DFT results

The etch step (*O)SiF3 + CF3(g) → *O• + SiF3(CF3)(g) (CF3• breaking the last Si-O back bond, from the Si side; once the site has reacted with 2 HF) on α-cristobalite SiO2(101) with 4.9 F per nm² (1.63 nm² cell) was studied in r2SCAN+rVV10 (remark: not checked against measurements), where its energy of adsorption before reaction (negative = favourable) equals -0.18 eV, its energy of the separated products relative to the separated reactants equals 2.65 eV, its energy change on forming the adsorbed products from the separated reactants equals 2.21 eV and its desorption energy of the gas-phase product equals 0.44 eV. The reaction SbH3(g) → SbH2* + H* (dissociative adsorption) at the two atoms of one dimer (bare Ge and bare Ge) on otherwise Cl-covered Ge(001)-2×1 (2.56 nm² cell) was studied in rev-vdW-DF2//r2SCAN+rVV10 (remark: not checked against measurements), where its ΔE_ads before reaction (negative if bound) equals -1.08 eV and its overall reaction energy, from the separated reactants to the product equals -1.76 eV.